NiAl(110) on Al2O3(11−20) (corundum structure) by r²SCAN+rVV10 with HSE06 band edges -> n-SBH 3.33 eV
NbZn3 contact to germanium(111) by r²SCAN with HSE06 band edges (remark: this method failed its lab check) -> n-SBH 0.68 eV, p-SBH -0.03 eV
RhGa on CdSe(0001) by r²SCAN with HSE06 band edges (remark: this method failed its lab check) -> n-SBH 0.29 eV, p-SBH 1.12 eV
Ca(111) on KCl(001) (rock salt structure) by r²SCAN+rVV10 with HSE06 band edges -> n-SBH 1.14 eV